Simulation summary

Task: estimate the r2SCAN-D4//ωB97X-D3(BJ) result for gaseous ZrCl3(NHtBu) (name: (tert-butylamido)trichlorozirconium) (remark: not checked against measurements).
Answer: vertical IP 9.04 eV, adiabatic ionization potential 8.52 eV, vertical electron affinity 0.49 eV, adiabatic electron affinity (AEA) 0.94 eV and anion vertical electron detachment energy (VEDE) 1.42 eV

Task: estimate the r2SCAN-D4//ωB97X-D3(BJ) result for gaseous SiF3(NH2) (name: aminotrifluorosilane) (remark: not checked against measurements).
Answer: vertical IP 11.18 eV and adiabatic ionization potential 10.45 eV

Q: What does B2GP-PLYP-D3(BJ)//ωB97X-D3(BJ) give for gaseous Zn(vinyl)2 (name: divinylzinc) (remark: not checked against measurements)?
A: The vertical IP is 9.50 eV and the adiabatic ionization potential is 8.99 eV.

Task: estimate the B2GP-PLYP-D3(BJ)//ωB97X-D3(BJ) result for gaseous InMe(SiMe3) (name: methyl(trimethylsilyl)indium) (remark: not checked against measurements).
Answer: vertical IP 6.20 eV, adiabatic ionization potential 5.31 eV, vertical electron affinity 0.70 eV, adiabatic electron affinity (AEA) 1.28 eV and anion vertical electron detachment energy (VEDE) 1.64 eV

Q: What does B2GP-PLYP-D3(BJ)//ωB97X-D3(BJ) give for gaseous Sn(OtBu)3 (name: tris(tert-butoxo)tin) (remark: not checked against measurements)?
A: The vertical IP is 7.62 eV, the adiabatic ionization potential is 6.75 eV, the vertical electron affinity is 2.13 eV, the adiabatic electron affinity (AEA) is 2.96 eV and the anion vertical electron detachment energy (VEDE) is 3.42 eV.

Q: What does B2GP-PLYP-D3(BJ)//ωB97X-D3(BJ) give for gaseous LaH2(OH) (name: dihydrido(hydroxo)lanthanum) (remark: not checked against measurements)?
A: The vertical IP is 8.48 eV, the adiabatic ionisation potential (AIP) for forming the rearranged cation is 6.09 eV, the vertical electron affinity is 0.56 eV, the adiabatic electron affinity (AEA) is 0.65 eV and the anion vertical electron detachment energy (VEDE) is 0.73 eV.

Q: What does ωB97M-V//ωB97X-D3(BJ) give for gaseous Co2(CO)8 (name: dicobalt octacarbonyl) (remark: the double hybrid and the other functionals disagree)?
A: The vertical IP is 7.61 eV.

Q: What does CCSD(T)//ωB97X-D3(BJ) give for gaseous benzotriazole?
A: The vertical IP is 9.12 eV and the adiabatic ionization potential is 8.87 eV.